Q: What does transition-state theory on ωB97M(2)//PBE0-D3(BJ) give for the gas-phase reaction Sn(tBu)(NMe2)3 + NH3 → Sn(NH2)(NMe2)3 + isobutane (remark: not checked against measurements; the barrier from the reactants' complex may be much higher)?
A: The log10 of the reaction frequency per molecule (s⁻¹) in 100 Pa of co-reactant at 200 °C is -19.6, the log10 of the reaction frequency per molecule (s⁻¹) in 100 Pa of co-reactant at 300 °C is -15.7 and the log10 of the reaction frequency per molecule (s⁻¹) in 100 Pa of co-reactant at 400 °C is -13.0.

Q: What does transition-state theory on r2SCAN-D4//PBE0-D3(BJ) give for the gas-phase reaction RuCp(dmpd) + H2 → Ru(dmpd)H + CpH (dmpd: 2,4-dimethylpentadienyl) (remark: not checked against measurements; the saddle lies below the separated products; oxidative addition wasn't searched)?
A: The log10 of the reaction frequency per molecule (s⁻¹) in 100 Pa of co-reactant at 200 °C is -20.9, the log10 of the reaction frequency per molecule (s⁻¹) in 100 Pa of co-reactant at 300 °C is -15.5 and the log10 of the reaction frequency per molecule (s⁻¹) in 100 Pa of co-reactant at 400 °C is -11.7.

Task: estimate the transition-state theory on ωB97M(2)//PBE0-D3(BJ) result for the gas-phase reaction SiH2I2 + H2O → SiHI2(OH) + H2 (remark: not checked against measurements; the barrier from the reactants' complex may be much higher).
Answer: log10 of the reaction frequency per molecule (s⁻¹) in 100 Pa of co-reactant at 200 °C -13.1, log10 of the reaction frequency per molecule (s⁻¹) in 100 Pa of co-reactant at 300 °C -10.3 and log10 of the reaction frequency per molecule (s⁻¹) in 100 Pa of co-reactant at 400 °C -8.4

Task: estimate the transition-state theory on r2SCAN-D4//PBE0-D3(BJ) result for the gas-phase reaction TeCl2 + H2O → TeCl(OH) + HCl (remark: not checked against measurements; the saddle lies below the separated products; the barrier from the reactants' complex may be much higher).
Answer: log10 of the reaction frequency per molecule (s⁻¹) in 100 Pa of co-reactant at 200 °C -1.4, log10 of the reaction frequency per molecule (s⁻¹) in 100 Pa of co-reactant at 300 °C -0.7 and log10 of the reaction frequency per molecule (s⁻¹) in 100 Pa of co-reactant at 400 °C -0.2

Task: estimate the transition-state theory on CCSD(T)//PBE0-D3(BJ) result for the gas-phase reaction Zn(NEtMe)2 + NH3 → Zn(NH2)(NEtMe) + HNEtMe (remark: not checked against measurements; the saddle lies below the separated products; the barrier from the reactants' complex may be much higher).
Answer: log10 of the reaction frequency per molecule (s⁻¹) in 100 Pa of co-reactant at 200 °C 1.9, log10 of the reaction frequency per molecule (s⁻¹) in 100 Pa of co-reactant at 300 °C 2.0 and log10 of the reaction frequency per molecule (s⁻¹) in 100 Pa of co-reactant at 400 °C 2.0

Q: What does transition-state theory on CCSD(T)//PBE0-D3(BJ) give for the gas-phase reaction Si(nPr)(OMe)3 + HF → SiF(OMe)3 + C3H8 (remark: not checked against measurements; the barrier from the reactants' complex may be much higher)?
A: The log10 of the reaction frequency per molecule (s⁻¹) in 100 Pa of co-reactant at 200 °C is -14.0, the log10 of the reaction frequency per molecule (s⁻¹) in 100 Pa of co-reactant at 300 °C is -11.1 and the log10 of the reaction frequency per molecule (s⁻¹) in 100 Pa of co-reactant at 400 °C is -9.1.

Task: estimate the transition-state theory on ωB97M-V//PBE0-D3(BJ) result for the gas-phase reaction IrCl(CO)2 + NH3 → Ir(NH2)(CO)2 + HCl (remark: not checked against measurements; the saddle lies below the separated products; a lower saddle may have been missed; the barrier from the reactants' complex may be much higher).
Answer: log10 of the reaction frequency per molecule (s⁻¹) in 100 Pa of co-reactant at 200 °C -3.3, log10 of the reaction frequency per molecule (s⁻¹) in 100 Pa of co-reactant at 300 °C -2.3 and log10 of the reaction frequency per molecule (s⁻¹) in 100 Pa of co-reactant at 400 °C -1.6

Q: What does transition-state theory on CCSD(T)//PBE0-D3(BJ) give for the gas-phase reaction SeCl2 + NH3 → SeCl(NH2) + HCl (remark: not checked against measurements; the barrier from the reactants' complex may be much higher)?
A: The log10 of the reaction frequency per molecule (s⁻¹) in 100 Pa of co-reactant at 200 °C is 0.5, the log10 of the reaction frequency per molecule (s⁻¹) in 100 Pa of co-reactant at 300 °C is 0.9 and the log10 of the reaction frequency per molecule (s⁻¹) in 100 Pa of co-reactant at 400 °C is 1.1.

Q: What does transition-state theory on ωB97M(2)//PBE0-D3(BJ) give for the gas-phase reaction BiMe3 + H2O → BiMe2(OH) + CH4 (remark: not checked against measurements; the barrier from the reactants' complex may be much higher)?
A: The log10 of the reaction frequency per molecule (s⁻¹) in 100 Pa of co-reactant at 200 °C is -14.8, the log10 of the reaction frequency per molecule (s⁻¹) in 100 Pa of co-reactant at 300 °C is -11.7 and the log10 of the reaction frequency per molecule (s⁻¹) in 100 Pa of co-reactant at 400 °C is -9.4.

Task: estimate the transition-state theory on ωB97M(2)//PBE0-D3(BJ) result for the gas-phase reaction Mo(NMe2)6 + NH3 → Mo(NH2)(NMe2)5 + HNMe2 (remark: not checked against measurements; the barrier from the reactants' complex may be much higher).
Answer: log10 of the reaction frequency per molecule (s⁻¹) in 100 Pa of co-reactant at 200 °C -27.9, log10 of the reaction frequency per molecule (s⁻¹) in 100 Pa of co-reactant at 300 °C -22.7 and log10 of the reaction frequency per molecule (s⁻¹) in 100 Pa of co-reactant at 400 °C -19.0

Q: What does transition-state theory on ωB97M-V//PBE0-D3(BJ) give for the gas-phase reaction MoF4 + H2 → MoHF3 + HF (remark: not checked against measurements; oxidative addition wasn't searched)?
A: The log10 of the reaction frequency per molecule (s⁻¹) in 100 Pa of co-reactant at 200 °C is -9.5, the log10 of the reaction frequency per molecule (s⁻¹) in 100 Pa of co-reactant at 300 °C is -7.0 and the log10 of the reaction frequency per molecule (s⁻¹) in 100 Pa of co-reactant at 400 °C is -5.3.

Task: estimate the transition-state theory on ωB97M-V//PBE0-D3(BJ) result for the gas-phase reaction HfCp(NMe2)3 + H2O → HfCp(NMe2)2(OH) + HNMe2 (remark: not checked against measurements; the reactants first form a complex; the barrier from the reactants' complex may be much higher).
Answer: log10 of the reaction frequency per molecule (s⁻¹) in 100 Pa of co-reactant at 200 °C 2.3, log10 of the reaction frequency per molecule (s⁻¹) in 100 Pa of co-reactant at 300 °C 2.1 and log10 of the reaction frequency per molecule (s⁻¹) in 100 Pa of co-reactant at 400 °C 2.1

Q: What does transition-state theory on r2SCAN-D4//PBE0-D3(BJ) give for the gas-phase reaction LaMe3 + NH3 → LaMe2(NH2) + CH4 (remark: not checked against measurements; the reactants first form a complex; the barrier from the reactants' complex may be much higher; at the collision or kT/h limit)?
A: The log10 of the reaction frequency per molecule (s⁻¹) in 100 Pa of co-reactant at 200 °C is 7.0 and the log10 of the reaction frequency per molecule (s⁻¹) in 100 Pa of co-reactant at 300 °C is 6.9.

Q: What does transition-state theory on r2SCAN-D4//PBE0-D3(BJ) give for the gas-phase reaction Si2Cl6 + HF → SiFCl3 + SiHCl3 (remark: not checked against measurements; the barrier from the reactants' complex may be much higher)?
A: The log10 of the reaction frequency per molecule (s⁻¹) in 100 Pa of co-reactant at 200 °C is -13.9, the log10 of the reaction frequency per molecule (s⁻¹) in 100 Pa of co-reactant at 300 °C is -10.9 and the log10 of the reaction frequency per molecule (s⁻¹) in 100 Pa of co-reactant at 400 °C is -8.8.

Q: What does transition-state theory on PBE0-D3(BJ) give for the gas-phase reaction SiH3(NsBu2) + H2O → SiH3(OH) + HNsBu2 (remark: not checked against measurements; the barrier from the reactants' complex may be much higher)?
A: The log10 of the reaction frequency per molecule (s⁻¹) in 100 Pa of co-reactant at 200 °C is -5.9, the log10 of the reaction frequency per molecule (s⁻¹) in 100 Pa of co-reactant at 300 °C is -4.6 and the log10 of the reaction frequency per molecule (s⁻¹) in 100 Pa of co-reactant at 400 °C is -3.7.

Task: estimate the transition-state theory on ωB97M(2)//PBE0-D3(BJ) result for the gas-phase reaction Bi(OMe)3 + H2O → Bi(OH)(OMe)2 + MeOH (remark: not checked against measurements; the barrier from the reactants' complex may be much higher).
Answer: log10 of the reaction frequency per molecule (s⁻¹) in 100 Pa of co-reactant at 200 °C 0.1, log10 of the reaction frequency per molecule (s⁻¹) in 100 Pa of co-reactant at 300 °C 0.5 and log10 of the reaction frequency per molecule (s⁻¹) in 100 Pa of co-reactant at 400 °C 0.7